Simulation summary

SevenNet-l3i5 (machine-learned potential) run on ordered Sn₀.₅Si₀.₅O₂(110) surface in #20, 10.2 Å thick layer finished: surface energy = 0.40 J/m²
PBEsol run on pyrite-type PdSe₂(001) surface, 12.7 Å thick layer finished: surface energy = 0.35 J/m²
PBEsol run on CdZn₄S₄Se(112̄0) surface in #160, 7.8 Å thick layer finished: surface energy = 0.43 J/m²
PW91 run on RuAuGe₂(100) surface in #31, 5.5 Å thick layer (remark: doubtful: it includes the strain energy of another functional's geometry) finished: surface energy = 1.13 J/m²
r²SCAN+rVV10 run on L1₂-ordered AgPt₃(111) surface, 6.8 Å thick layer (remark: doubtful: it includes the strain energy of another functional's geometry) finished: surface energy = 1.76 J/m²
MACE-MPA-0 (machine-learned potential) run on HfTiSe4 in Pc, (010) surface, 19.4 Å film finished: surface energy = 0.59 J/m²
LDA run on ordered InP₀.₅Sb₀.₅(112̄0) surface in #156, 6.5 Å thick layer finished: surface energy = 0.52 J/m²
PBEsol run on orthorhombic NiGe in Pnma, (001) surface, 11.5 Å film finished: surface energy = 1.69 J/m²
PBE run on Ni₃In₂Sb₂(001) surface in #12, 5.1 Å thick layer finished: surface energy = 0.75 J/m²
AM05 run on RbNaHI in P4mm, (110) surface, 12.3 Å film finished: surface energy = 0.09 J/m²
PBEsol run on α-ZnP₂(001) surface in #96, 9.2 Å thick layer finished: surface energy = 0.61 J/m²
r2SCAN run on TaMoO₄(001) surface in #14, 7.4 Å thick layer (remark: doubtful: it includes the strain energy of another functional's geometry) finished: surface energy = 1.38 J/m²
PET-MAD-S 1.6 (machine-learned potential) run on ordered Zr₀.₅Ti₀.₅N(110) surface in #123, 6.7 Å thick layer finished: surface energy = 1.36 J/m²
PBE run on trigonal Te(0001) surface in #154, 21.9 Å thick layer finished: surface energy = 0.39 J/m²
MACE-MPA-0 (machine-learned potential) run on rocksalt TiC(110) surface in #225, 6.1 Å thick layer finished: surface energy = 3.43 J/m² [lab value: TiC (Fm-3m): mean surface energy 1.19 J/m² (polycrystal)]
PBE run on TaNbW₂O₈(010) surface in #65, 7.0 Å thick layer (remark: doubtful: it includes the strain energy of another functional's geometry) finished: surface energy = 0.96 J/m²
PBE run on GeSi₃C₃Sn(010) surface in #8, 6.9 Å thick layer (remark: doubtful: it includes the strain energy of another functional's geometry) finished: surface energy = 1.56 J/m²
r2SCAN run on low-temperature Ni₃Sn₂(001) surface, 12.3 Å thick layer finished: surface energy = 1.28 J/m²
PBE+D3(BJ) run on AuGaTe₂(112̄0) surface in #156, 8.8 Å thick layer (remark: doubtful: it includes the strain energy of another functional's geometry) finished: surface energy = 0.19 J/m²
PBE+D3(BJ) run on AgCuS(010) surface in #63, 13.7 Å thick layer (remark: doubtful: it includes the strain energy of another functional's geometry) finished: surface energy = 0.75 J/m²
r2SCAN run on NbN in I41md, (110) surface, 5.1 Å film finished: surface energy = 2.95 J/m²
SevenNet-l3i5+D3(BJ) (machine-learned potential) run on ScTaO₄(100) surface in #119, 5.9 Å thick layer finished: surface energy = 1.19 J/m²
PBE+D3(BJ) run on Sr3As4 in Fdd2, (010) surface, 13.3 Å film (remark: doubtful: it includes the strain energy of another functional's geometry) finished: surface energy = 0.72 J/m²
SevenNet-0 (machine-learned potential) run on alpha-PbO2-type TiO₂(001) surface, 7.3 Å thick layer finished: surface energy = 1.02 J/m² [lab value: TiO2 (rutile, P42/mnm): mean surface energy 2.2 J/m² (anhydrous surface)]